DFT results

crystal  symmetry  theory  result
CuNiFeS4  C2/m  r²SCAN+rVV10  crystal density 4.21 g/cm³; atomization energy per atom 4.16 eV per atom; density of states at the Fermi energy 0.347 per eV per atom
ScNiSb  F-43m  r2SCAN  crystal density 6.01 g/cm³; ΔE vs. competing phases 601 meV atom⁻¹; atomization energy per atom 4.13 eV per atom
Na4Mg4Pb3  C2/m  r2SCAN  crystal density 4.53 g/cm³; atomization energy per atom 1.99 eV per atom; density of states at the Fermi energy 0.055 per eV per atom
AgTiVO5  P-1  r2SCAN  crystal density 4.89 g/cm³; ΔE vs. competing phases 23 meV atom⁻¹
MgMn2MoO6  R3  r²SCAN+U  crystal density 4.87 g/cm³
CoTi2Te5  P-31m  r²SCAN+rVV10  crystal density 6.75 g/cm³; ΔE vs. competing phases 35 meV atom⁻¹; atomization energy per atom 4.04 eV per atom; density of states at the Fermi energy 0.47 per eV per atom
WFe2Zn  Fm-3m  r2SCAN  crystal density 11.57 g/cm³; ΔE vs. competing phases 134 meV atom⁻¹; atomization energy per atom 4.57 eV per atom; density of states at the Fermi energy 0.28 per eV per atom
RuNb2O7  P63/mmc  r²SCAN+rVV10  crystal density 6.59 g/cm³; ΔE vs. competing phases 223 meV atom⁻¹; atomization energy per atom 6.22 eV per atom
Sr2Y2O5  P2_1/m  r2SCAN  crystal density 5.21 g/cm³; ΔE vs. competing phases 60 meV atom⁻¹; atomization energy per atom 6.31 eV per atom
Y2HfO5  Pnma  r2SCAN  crystal density 6.39 g/cm³; atomization energy per atom 7.40 eV per atom
GaSnO2  C2/m  r²SCAN+rVV10  crystal density 6.25 g/cm³; ΔE vs. competing phases 58 meV atom⁻¹; atomization energy per atom 4.70 eV per atom; density of states at the Fermi energy 0.08 per eV per atom
Cu2NbO3  Pc  r2SCAN  crystal density 6.38 g/cm³; ΔE vs. competing phases 36 meV atom⁻¹; atomization energy per atom 5.57 eV per atom; density of states at the Fermi energy 0.16 per eV per atom
Bi2Ni2S5  C2/m  r2SCAN  crystal density 6.30 g/cm³; ΔE vs. competing phases 57 meV atom⁻¹; atomization energy per atom 3.58 eV per atom
CaZn2CoTe4  P3m1  r2SCAN  crystal density 5.58 g/cm³; ΔE vs. competing phases 79 meV atom⁻¹; atomization energy per atom 3.07 eV per atom; density of states at the Fermi energy 0.16 per eV per atom
NbWMn6  Cmme  r2SCAN  crystal density 8.13 g/cm³; ΔE vs. competing phases 45 meV atom⁻¹; atomization energy per atom 4.20 eV per atom; density of states at the Fermi energy 0.63 per eV per atom
Ta2Zn4N  P3  r2SCAN  crystal density 10.95 g/cm³; ΔE vs. competing phases 73 meV atom⁻¹; atomization energy per atom 4.19 eV per atom; density of states at the Fermi energy 0.26 per eV per atom